{"formula": "CrSbO4", "sg": "I-4m2", "xc": "r2SCAN+U", "formation energy per atom [eV/atom]": -1.9}
{"formula": "potassium calcium protactinium telluride K3Ca2PaTe6", "sg": "C2/m", "xc": "r2SCAN+rVV10", "formation energy per atom [eV/atom]": -1.5}
{"formula": "barium strontium oxide BaSr2O", "sg": "Fd-3m", "xc": "r2SCAN+rVV10", "formation energy per atom [eV/atom]": -1.4}
{"formula": "intermetallic NbV3W", "sg": "C2/m", "xc": "r2SCAN", "formation energy per atom [eV/atom]": 0.0}
{"formula": "intermetallic Ca5Ga6", "sg": "Cmmm", "xc": "r2SCAN", "formation energy per atom [eV/atom]": -0.5}
{"formula": "calcium iron rhodium oxide Ca2FeRhO6", "sg": "P21/c", "xc": "r2SCAN+U", "formation energy per atom [eV/atom]": -2.1}
{"formula": "Y4Se3S", "sg": "Pm-3m", "xc": "r2SCAN", "formation energy per atom [eV/atom]": -2.1}
{"formula": "intermetallic ScNb2Mn3", "sg": "P4/mmm", "xc": "r2SCAN", "formation energy per atom [eV/atom]": 0.0}
{"formula": "rubidium silver copper chloride RbAgCu2Cl4", "sg": "I222", "xc": "r2SCAN+rVV10", "formation energy per atom [eV/atom]": -1.0}
{"formula": "gold indium gallium germanide AuIn3Ga3Ge2", "sg": "P-62m", "xc": "r2SCAN", "formation energy per atom [eV/atom]": 0.0}
{"formula": "titanium tantalum antimonide Ti3Ta3Sb2", "sg": "R32", "xc": "r2SCAN", "formation energy per atom [eV/atom]": -0.3}
{"formula": "Na2RaAs4", "sg": "C2/c", "xc": "r2SCAN+rVV10", "formation energy per atom [eV/atom]": -0.6}